Simulation summary

PBEsol predicts that a Zn dopant on a Pd site (Zn_Pd) in B20 AlPd (1 out of 16) has a density of states within about 0.4 eV of the Fermi level of 0.167 states/eV per atom.

SG4 predicts that the (110) surface of HfTi2AlN in Cmcm (11.9 Å film) has a work function of 3.3 eV.

r2SCAN predicts that a neutral Cu-site vacancy (V_Cu) in Cr3Cu2SbSe8 in R-3m (28-atom simulation cell) has a mean outward shift of the defect site's first shell of neighbours of -0.010 Å and a largest shift of a host atom of 0.113 Å.

GW (G0W0 from r2SCAN) predicts that the (100) surface of Cu2SiSSe2 in Cmc2_1 (d_slab = 11.4 Å) has a theoretical band gap of 2.5 eV.

OFR2 gives Cr3Si-type PtNb3 a density of states within about 0.4 eV of the Fermi level of 1.115 states/eV per atom.

HSE06 predicts that a neutral Sc-site vacancy (V_Sc) (14-fold site) in Pt2RuSc3 in P4/mmm (24 atoms per supercell, pure elements as reference) (remark: doubtful: it includes the strain energy of another functional's geometry) has a formation energy of 4.1 eV.

HSE06 predicts that Ge substituting for Co in VCo3 in Pm-3m (1 in 24) has a density of states within about 0.4 eV of the Fermi level of 0.350 states/eV per atom.

r2SCAN gives a neutral Al-site vacancy (V_Al) (site 1 of 2) in Al4ZnGeN6 in Cm (36 atoms per supercell, pure elements as reference) a formation energy of 9.1 eV.

PBEsol predicts that a film with its surfaces parallel to the (101) planes of SnGaMg4 (around 11 Å thick, {111} surface in the parent cubic setting) (remark: doubtful) has a density of states within about 0.2 eV of the Fermi level of 0.482 states/eV per atom.

PBEsol gives BiFr2F6 in P-3m1 a bulk modulus of 20 GPa.

HSE12s predicts that In2Cu7FeMg2 in Pm (dopants far apart) (remark: doubtful: it includes the strain energy of another functional's geometry) has an interaction energy of the pair (negative for attraction) of -0.029 eV.

OFR2 gives Al6AuPd5 in P2/m a density of states within about 0.4 eV of the Fermi level of 0.291 states/eV per atom.